Compound  Space group  Method  Result
yttrium orthoniobate  P21  MACE-MPA-0 (machine-learned potential)  shear modulus (Hill average) 63.23 GPa; Young's modulus (Hill average) 163.0 GPa; Poisson's ratio (Hill average) 0.289; longitudinal speed of sound in a polycrystal 6.266 km/s; transverse speed of sound in a polycrystal 3.413 km/s; elastic Debye temperature 488.0 K
CoNiGeSi  P21/m  PET-OMat-S (machine-learned potential)  shear modulus (Hill average) 64.15 GPa; Young's modulus (Hill average) 169.1 GPa
HfTaZr2Ti4Si8  Cm  PET-OMat-S (machine-learned potential)  shear modulus (Hill average) 92.49 GPa; Young's modulus (Hill average) 229.7 GPa; highest zone-centre vibration of the computed cell 438.7 cm⁻¹; energy of mixing from HfZrTi2Si4 and TaZrTi2Si4 in the Pm structure 1.585 meV/atom
intermetallic Pd5Cu2  C2/m  PET-OMat-S (machine-learned potential)  shear modulus (Hill average) 44.54 GPa; Young's modulus (Hill average) 121.9 GPa; Poisson's ratio (Hill average) 0.368; longitudinal speed of sound in a polycrystal 4.437 km/s; transverse speed of sound in a polycrystal 2.026 km/s; elastic Debye temperature 279.4 K
rhombohedral aluminium trifluoride  -  PET-MAD-S 1.6 (machine-learned potential)  shear modulus (Hill average) 66.03 GPa; Young's modulus (Hill average) 130.7 GPa; elastic constant C11 114.2 GPa; elastic constant C12 -45.03 GPa; elastic constant C13 34.13 GPa; elastic constant C33 182.2 GPa
MgZnSc3AlO8  R3m  SevenNet-l3i5 (machine-learned potential)  shear modulus (Hill average) 71.71 GPa; Young's modulus (Hill average) 185.3 GPa; highest zone-centre vibration of the computed cell 620.5 cm⁻¹; energy of mixing from MgZnAl4O8 and MgZnSc4O8 in the F-43m structure 37.76 meV/atom; Poisson's ratio (Hill average) 0.292; longitudinal speed of sound in a polycrystal 7.936 km/s
InGa3As2Sb2  Cm  SevenNet-0 (machine-learned potential)  shear modulus (Hill average) 17.38 GPa; Young's modulus (Hill average) 45.98 GPa; Poisson's ratio (Hill average) 0.323; Vickers hardness (empirical estimate) 2.624 GPa; longitudinal speed of sound in a polycrystal 3.553 km/s; transverse speed of sound in a polycrystal 1.816 km/s
dipotassium hexafluorotitanate  P-3m1  GGA-PBE  shear modulus (Hill average) 12.33 GPa; Young's modulus (Hill average) 32.18 GPa; elastic constant C11 52.09 GPa; elastic constant C12 19.37 GPa; elastic constant C13 14.40 GPa; elastic constant C33 48.26 GPa